First-principles data

r2SCAN+D3(BJ) run on Cd₅ZnS₆ [Pm], V_Cd× (site 5 of 5), 24-atom cell, from the pure elements (remark: doubtful: it includes the strain energy of another functional's geometry) finished: defect formation enthalpy ΔH_f = 4.53 eV
HISS run on CsBH₄, thin (001)-oriented layer, about 14 Å thick (on the ordered crystal's own axes) finished: calculated direct gap E_g,dir = 7.253 eV